First-principles data

Compound & Case & Method & Remark & Result \\
\hline
HfCp(NMe2)3 adsorbed on amorphous SiO2 with 4.1 F per nm² & coverage 0.69 per nm², intact & r²SCAN+rVV10 & not checked against measurements; one small patch, and a learned potential made the glass; the surface is metastable, as it has a lower form & energy of adsorption, negative when adsorption is favorable -1.14 eV \\
Cu(Me-amd) adsorbed on Cu(111) & Me-amd: N,N'-dimethylacetamidinate & RPBE//rev-vdW-DF2 & the same calculation in rev-vdW-DF2 missed its lab check & E_ad (negative = bound) -1.47 eV; E_form using solid Cu and CH4, NH3 and H2 gases as references 6.50 eV \\
PH3 adsorbed on silicon (100)-(2×1) with one OH and one H on every dimer, the OH groups lined up on the same side of the row & coverage 0.85 per nm², intact & ωB97M-V//r²SCAN+rVV10 & not checked against measurements & energy of adsorption, negative when adsorption is favorable -0.31 eV \\
atomic H adsorbed on bare tetragonal SrTiO3(001), TiO2-ended & coverage 0.83 per nm² & r²SCAN+rVV10 & not checked against measurements; a self-trapped state could be lower; the gap nearly closes, so it's sensitive to the cell and method; the real surface's reconstruction is left out & energy of adsorption, negative when adsorption is favorable -2.73 eV; binding energy relative to ½ H2 (negative = more stable than ½ H2) -0.40 eV \\
MeOH adsorbed on bare α-Al2O3(0001) & coverage 0.73 per nm², intact & rev-vdW-DF2//r²SCAN+rVV10 & - & energy of adsorption, negative when adsorption is favorable -1.46 eV \\
H2 adsorbed on Ru(10-15) with a precoverage of 5.9 C2H5 nm⁻² & 1.35 nm² cell & r²SCAN+rVV10//rev-vdW-DF2 & the same calculation in rev-vdW-DF2 missed its lab check on clean surfaces; the layer rearranges into a lower form than its reference; it may split as it lands; the search may have missed a lower arrangement of the layer & E_ad (negative = bound) -0.42 eV; change in adsorption energy relative to the clean surface (positive = weaker binding) 0.34 eV \\
SiH3(NMe2) adsorbed on hydroxylated anatase TiO2(001), with 4.7 terminal OH per nm² & coverage 0.78 per nm², intact & RPA+rSE@PBEsol//r²SCAN+rVV10 & not checked against measurements; the real surface's reconstruction is left out & energy of adsorption, negative when adsorption is favorable -1.40 eV \\
clean C54-TiSi2(001) with adsorbed NO & coverage 0.64 per nm², intact & RPBE & not checked against measurements; the thin slab distorts; the surface is metastable, as it has a lower form; at best metastable, as a reacted form is lower in r2SCAN+rVV10 & energy of adsorption, negative when adsorption is favorable -3.00 eV \\
CH3C(CH2)CH3 adsorbed on the Al/Ni termination of NiAl(110) & - & r²SCAN+rVV10//rev-vdW-DF2 & the same calculation in rev-vdW-DF2 missed its lab check & E_ad (negative = bound) -0.55 eV; energy of formation from CH4(g) and H2(g) 3.15 eV \\
SiH4 on aminated monoclinic HfO2(001) bearing 3.8 nm⁻² bridging NH2 and 3.8 nm⁻² bridging OH & coverage 0.95 per nm², intact & RPA@PBEsol//r²SCAN+rVV10 & not checked against measurements; the surface is metastable, as it has a lower form & energy of adsorption, negative when adsorption is favorable -0.21 eV \\
CO2 adsorbate on β-phase Si3N4(0001) with 6.0 F and 6.0 NH per nm² & coverage 0.67 per nm², intact & ωB97M-V//r²SCAN+rVV10 & not checked against measurements & energy of adsorption, negative when adsorption is favorable -0.25 eV \\
CH3Cl surface species on a NbSi2(10-12) slab with silicon termination & - & optB88-vdW//rev-vdW-DF2 & the same calculation in rev-vdW-DF2 missed its lab check & E_ad (negative = bound) -0.44 eV; formation energy w.r.t. CH4(g) + HCl(g) + H2(g) 0.39 eV \\
Zr(NMe2)4 adsorbed on fluorinated monoclinic ZrO2(-111), with 18.0 F per nm² & coverage 0.75 per nm², intact & HSE06-D3//r²SCAN+rVV10 & not checked against measurements; the surface is metastable, as it has a lower form; a bond of the surface opens & energy of adsorption, negative when adsorption is favorable -2.66 eV \\
MoOCl4 adsorbed on Mo(110) precovered with 5.3 H per nm² & 1.12 nm² cell & optB88-vdW//rev-vdW-DF2 & the same calculation in rev-vdW-DF2 missed its lab check on clean surfaces; an adsorbed state may be short-lived; it may split as it lands & E_ad (negative = bound) -5.77 eV; change in adsorption energy relative to the clean surface (positive = weaker binding) 0.21 eV \\
SiCl3OC(CH3)(CHC(CH3)(O)) adsorbed on Co/Si-terminated CoSi2(110) & - & optB88-vdW//rev-vdW-DF2 & the same calculation in rev-vdW-DF2 missed its lab check; a lower, chelated state may have been missed & E_ad (negative = bound) -1.92 eV; E_f vs. CH4(g), H2O(g), SiH4(g), HCl(g) and H2(g) 0.36 eV \\
SiMe2(NMe2)2 adsorbed on Ir(111), with a quarter layer of O in fcc hollows (2×2) & coverage 0.98 per nm², intact & rev-vdW-DF2 & not checked against measurements & energy of adsorption, negative when adsorption is favorable -1.39 eV \\
CH3NH2 adsorbed on Ni(111) & - & optB88-vdW//rev-vdW-DF2 & the same calculation in rev-vdW-DF2 missed its lab check & E_ad (negative = bound) -1.18 eV; formation energy w.r.t. CH4(g) + NH3(g) + H2(g) -0.16 eV \\
TaBr5 adsorbed on Al-terminated Al3Ta(110) & - & r²SCAN+rVV10//rev-vdW-DF2 & the same calculation in rev-vdW-DF2 missed its lab check & E_ad (negative = bound) -2.64 eV; formation energy with Ta(s), HBr(g) and H2(g) as reference states -6.78 eV \\
SiH3(NEt2) adsorbed on bare Ge(100), with buckled dimers (p(2×2)) & coverage 0.78 per nm², intact & rev-vdW-DF2//r²SCAN+rVV10 & the same calculation in r2SCAN+rVV10 missed its lab check & energy of adsorption, negative when adsorption is favorable -1.12 eV \\
HMe-amd adsorbed on Ni/Si-terminated NiSi(111) & HMe-amd: N,N'-dimethylacetamidine & RPBE//rev-vdW-DF2 & the same calculation in rev-vdW-DF2 missed its lab check & E_ad (negative = bound) -0.95 eV; formation energy w.r.t. CH4(g) + NH3(g) + H2(g) 4.37 eV \\
2,2,6,6-tetramethyl-3,5-heptanedione (enol) adsorbed on TiN(111), with a full layer of O in the places of the next N, and H on one O in three & coverage 0.62 per nm², intact & r²SCAN+rVV10 & not checked against measurements; an idealized termination & energy of adsorption, negative when adsorption is favorable -1.28 eV \\
SiMe3(NMe2) adsorbed on bare RuO2(110) & coverage 0.85 per nm², intact & rev-vdW-DF2 & the same calculation in r2SCAN+rVV10 missed its lab check; at best metastable, as a reacted form is lower in r2SCAN+rVV10 & energy of adsorption, negative when adsorption is favorable -1.63 eV \\
HfCp2Me2 adsorbed on 4H-SiC(0001), with one OH on each top Si atom & coverage 1.02 per nm², intact & HSE06-D3//r²SCAN+rVV10 & not checked against measurements; an idealized termination & energy of adsorption, negative when adsorption is favorable -0.69 eV \\
PF3 adsorbed on (112)-oriented, Si-terminated tetragonal MoSi2 after predeposition of 15.7 Si atoms per nm² & 1.65 nm² cell & rev-vdW-DF2 & this method missed its lab check on clean surfaces; the search may have missed a lower arrangement of the layer; the layer is metastable & E_ad (negative = bound) -0.42 eV \\